* SrInGaS4 (I222, #23): PBEsol+D3(BJ) SrIn2S4–SrGa2S4 mixing energy (I422 endmembers as reference) 2.727 meV/atom